DFT results

When KPdHfF<sub>7</sub> (space group Pnna) is calculated with r2SCAN, the size of the Hf NMR quadrupolar coupling C<sub>Q</sub> is 791 MHz and the frequency of the uppermost Hf NQR line is 153 MHz.

When Sr<sub>2</sub>Pd<sub>6</sub>GaSi (space group C2/m) is calculated with r2SCAN, the size of the Ga NMR quadrupolar coupling C<sub>Q</sub> is 56.9 MHz, the frequency of the uppermost Ga NQR line is 28.7 MHz, the Si-site V<sub>zz</sub> is -4.78 ×10²¹ V/m² and the quadrupole asymmetry parameter for silicon is 0.01.

When LiInTeSe (space group I2<sub>1</sub>2<sub>1</sub>2<sub>1</sub>) is calculated with r2SCAN+rVV10, the size of the In NMR quadrupolar coupling C<sub>Q</sub> is 37.3 MHz, the frequency of the uppermost In NQR line is 6.18 MHz, the Te-site V<sub>zz</sub> is -37.1 ×10²¹ V/m², the quadrupole asymmetry parameter for tellurium is 0.63, the Se-site V<sub>zz</sub> is -23.3 ×10²¹ V/m² and the quadrupole asymmetry parameter for selenium is 0.65.

When La<sub>3</sub>Cu<sub>3</sub>As<sub>4</sub> (space group I-43d) is calculated with r2SCAN, the size of the Cu NMR quadrupolar coupling C<sub>Q</sub> is 10.9 MHz, the frequency of the uppermost Cu NQR line is 5.46 MHz, the As-site V<sub>zz</sub> is -13.6 ×10²¹ V/m², the quadrupole asymmetry parameter for arsenic is 0.00, the size of the As NMR quadrupolar coupling C<sub>Q</sub> is 102 MHz and the frequency of the uppermost As NQR line is 51.2 MHz.

When Cs3Sb2I6Br3 (space group P-3m1) is calculated with r2SCAN+rVV10, the size of the I NMR quadrupolar coupling C<sub>Q</sub> is 852 MHz, the frequency of the uppermost I NQR line is 255 MHz, the Br-site V<sub>zz</sub> is 27.7 ×10²¹ V/m², the quadrupole asymmetry parameter for bromine is 0.01, the size of the Br NMR quadrupolar coupling C<sub>Q</sub> is 207 MHz and the frequency of the uppermost Br NQR line is 103 MHz.

We ran r2SCAN on KNaLaBiO<sub>5</sub> (space group P4/nmm) and found that its size of the Na NMR quadrupolar coupling C<sub>Q</sub> is 1.60 MHz, its frequency of the uppermost Na NQR line is 0.801 MHz, its La-site V<sub>zz</sub> is -1.83 ×10²¹ V/m², its quadrupole asymmetry parameter for lanthanum is 0.00, its size of the La NMR quadrupolar coupling C<sub>Q</sub> is 9.13 MHz and its frequency of the uppermost La NQR line is 1.96 MHz.

We ran r2SCAN on K<sub>2</sub>BiInO<sub>4</sub> (space group P2/m) and found that its size of the In NMR quadrupolar coupling C<sub>Q</sub> is 124 MHz and its frequency of the uppermost In NQR line is 20.7 MHz.

We ran r2SCAN+rVV10 on BaSrNiGe (space group R3m) and found that its size of the Sr NMR quadrupolar coupling C<sub>Q</sub> is 4.02 MHz, its frequency of the uppermost Sr NQR line is 0.670 MHz, its Ni-site V<sub>zz</sub> is 3.53 ×10²¹ V/m², its quadrupole asymmetry parameter for nickel is 0.00, its size of the Ni NMR quadrupolar coupling C<sub>Q</sub> is 13.8 MHz and its frequency of the uppermost Ni NQR line is 6.92 MHz.

We ran r2SCAN on SrMnAgP (space group P4/nmm) and found that its size of the Mn NMR quadrupolar coupling C<sub>Q</sub> is 14.3 MHz, its frequency of the uppermost Mn NQR line is 4.30 MHz, its Ag-site V<sub>zz</sub> is 12.1 ×10²¹ V/m², its quadrupole asymmetry parameter for silver is 0.00, its P-site V<sub>zz</sub> is -0.61 ×10²¹ V/m² and its quadrupole asymmetry parameter for phosphorus is 0.00.

When BiIn<sub>2</sub>CrO<sub>6</sub> (space group R3) is calculated with r2SCAN+U, the size of the Cr NMR quadrupolar coupling C<sub>Q</sub> is 0.359 MHz and the frequency of the uppermost Cr NQR line is 0.179 MHz.

When ordered Ta<sub>0.5</sub>Nb<sub>0.5</sub>Sb<sub>2</sub> (space group Cm) is calculated with r2SCAN, the size of the Nb NMR quadrupolar coupling C<sub>Q</sub> is 50.4 MHz and the frequency of the uppermost Nb NQR line is 8.33 MHz.

We ran r2SCAN on Sc2ZrCu3 (space group Cmmm) and found that its size of the Zr NMR quadrupolar coupling C<sub>Q</sub> is 15.8 MHz and its frequency of the uppermost Zr NQR line is 4.71 MHz.

When Na<sub>2</sub>MgMn<sub>2</sub>O<sub>6</sub> (space group C2/m) is calculated with r2SCAN+U, the size of the Mg NMR quadrupolar coupling C<sub>Q</sub> is 5.37 MHz, the frequency of the uppermost Mg NQR line is 1.51 MHz, the Mn-site V<sub>zz</sub> is 1.34 ×10²¹ V/m², the quadrupole asymmetry parameter for manganese is 0.51, the size of the Mn NMR quadrupolar coupling C<sub>Q</sub> is 10.7 MHz and the frequency of the uppermost Mn NQR line is 3.07 MHz.

We ran r2SCAN+rVV10 on BaCuSe<sub>2</sub> (space group P4/nmm) and found that its size of the Cu NMR quadrupolar coupling C<sub>Q</sub> is 32.6 MHz and its frequency of the uppermost Cu NQR line is 16.3 MHz.

When BaGeTe3 (space group C2/m) is calculated with r2SCAN+rVV10, the size of the Ge NMR quadrupolar coupling C<sub>Q</sub> is 19.4 MHz and the frequency of the uppermost Ge NQR line is 2.99 MHz.

When CrMnNi<sub>4</sub>Sn<sub>2</sub> (space group R-3m) is calculated with r2SCAN, the size of the Mn NMR quadrupolar coupling C<sub>Q</sub> is 1.13 MHz, the frequency of the uppermost Mn NQR line is 0.338 MHz, the Sn-site V<sub>zz</sub> is 0.15 ×10²¹ V/m² and the quadrupole asymmetry parameter for tin is 0.00.

We ran r2SCAN on Au3InGe (space group P21/m) and found that its size of the Ge NMR quadrupolar coupling C<sub>Q</sub> is 60.2 MHz and its frequency of the uppermost Ge NQR line is 9.58 MHz.

When C<sub>16</sub>H<sub>18</sub>Br<sub>2</sub>N<sub>2</sub>NiO<sub>2</sub>S<sub>4</sub> (space group P-1) is calculated with r2SCAN+rVV10, the size of the Ni NMR quadrupolar coupling C<sub>Q</sub> is 2.27 MHz, the frequency of the uppermost Ni NQR line is 1.18 MHz, the O-site V<sub>zz</sub> is 15.4 ×10²¹ V/m², the quadrupole asymmetry parameter for oxygen is 0.37, the size of the O NMR quadrupolar coupling C<sub>Q</sub> is 9.54 MHz and the frequency of the uppermost O NQR line is 2.79 MHz.

We ran r2SCAN on SrCaRu2O6 (space group Pmc21) and found that its size of the Ca NMR quadrupolar coupling C<sub>Q</sub> is 1.89 MHz, its frequency of the uppermost Ca NQR line is 0.391 MHz, its Ru-site V<sub>zz</sub> is -1.05 ×10²¹ V/m², its quadrupole asymmetry parameter for ruthenium is 0.49, its size of the Ru NMR quadrupolar coupling C<sub>Q</sub> is 11.7 MHz and its frequency of the uppermost Ru NQR line is 3.37 MHz.

When Mo<sub>3</sub>Al<sub>2</sub>GeSi<sub>3</sub> (space group C2) is calculated with r2SCAN, the size of the Ge NMR quadrupolar coupling C<sub>Q</sub> is 39.4 MHz and the frequency of the uppermost Ge NQR line is 6.45 MHz.

We ran r2SCAN on Cr3NbS8 (space group R-3m) and found that its size of the Nb NMR quadrupolar coupling C<sub>Q</sub> is 35.1 MHz and its frequency of the uppermost Nb NQR line is 5.86 MHz.

When Ba<sub>4</sub>MnSb<sub>3</sub>O<sub>12</sub> (space group Im-3m) is calculated with r2SCAN+U, the size of the Sb NMR quadrupolar coupling C<sub>Q</sub> is 247 MHz and the frequency of the uppermost Sb NQR line is 74.2 MHz.

We ran r2SCAN on ScHfAg (space group Cmcm) and found that its size of the Hf NMR quadrupolar coupling C<sub>Q</sub> is 1200 MHz, its frequency of the uppermost Hf NQR line is 244 MHz, its Ag-site V<sub>zz</sub> is -1.64 ×10²¹ V/m² and its quadrupole asymmetry parameter for silver is 0.32.

We ran r2SCAN on RbNH2SO3 (space group Pbca) and found that its size of the N NMR quadrupolar coupling C<sub>Q</sub> is 4.24 MHz, its frequency of the uppermost N NQR line is 3.61 MHz, its S-site V<sub>zz</sub> is 2.53 ×10²¹ V/m², its quadrupole asymmetry parameter for sulfur is 0.29, its size of the S NMR quadrupolar coupling C<sub>Q</sub> is 4.25 MHz and its frequency of the uppermost S NQR line is 2.15 MHz.

We ran r2SCAN on Sc2MgAl (space group P4/mmm) and found that its size of the Mg NMR quadrupolar coupling C<sub>Q</sub> is 3.80 MHz, its frequency of the uppermost Mg NQR line is 1.14 MHz, its Al-site V<sub>zz</sub> is -1.18 ×10²¹ V/m², its quadrupole asymmetry parameter for aluminum is 0.00, its size of the Al NMR quadrupolar coupling C<sub>Q</sub> is 4.17 MHz and its frequency of the uppermost Al NQR line is 1.25 MHz.

When Zr<sub>2</sub>MoRu<sub>5</sub>B<sub>2</sub> (space group P4/mbm) is calculated with r2SCAN, the size of the Mo NMR quadrupolar coupling C<sub>Q</sub> is 0.207 MHz, the frequency of the uppermost Mo NQR line is 0.062 MHz and the B-site V<sub>zz</sub> is 0.03 ×10²¹ V/m².

We ran r2SCAN on MoRu<sub>4</sub>Al<sub>3</sub> (space group P4/mmm) and found that its size of the Ru NMR quadrupolar coupling C<sub>Q</sub> is 29.5 MHz and its frequency of the uppermost Ru NQR line is 8.84 MHz.

We ran r2SCAN on La<sub>2</sub>MnAgN (space group P4/mmm) and found that its size of the N NMR quadrupolar coupling C<sub>Q</sub> is 0.112 MHz and its frequency of the uppermost N NQR line is 0.084 MHz.

When NiCoMnS<sub>3</sub> (space group P2<sub>1</sub>/m) is calculated with r2SCAN+rVV10, the size of the Co NMR quadrupolar coupling C<sub>Q</sub> is 51.8 MHz, the frequency of the uppermost Co NQR line is 10.8 MHz, the Mn-site V<sub>zz</sub> is -1.36 ×10²¹ V/m², the quadrupole asymmetry parameter for manganese is 0.65, the size of the Mn NMR quadrupolar coupling C<sub>Q</sub> is 10.9 MHz and the frequency of the uppermost Mn NQR line is 3.05 MHz.

We ran r2SCAN+U on Sr<sub>3</sub>Mn<sub>2</sub>TaO<sub>9</sub> (space group P-3m1) and found that its size of the Ta NMR quadrupolar coupling C<sub>Q</sub> is 834 MHz and its frequency of the uppermost Ta NQR line is 178 MHz.

When orthorhombic calcium titanium trioxide is calculated with r2SCAN, the size of the Ti NMR quadrupolar coupling C<sub>Q</sub> is 3.28 MHz and the frequency of the uppermost Ti NQR line is 0.652 MHz.

When Na2LiGaF6 (space group P21/c) is calculated with r2SCAN, the size of the Li NMR quadrupolar coupling C<sub>Q</sub> is 0.016 MHz, the frequency of the uppermost Li NQR line is 0.009 MHz, the Ga-site V<sub>zz</sub> is -0.37 ×10²¹ V/m², the quadrupole asymmetry parameter for gallium is 0.70, the size of the Ga NMR quadrupolar coupling C<sub>Q</sub> is 1.54 MHz and the frequency of the uppermost Ga NQR line is 0.831 MHz.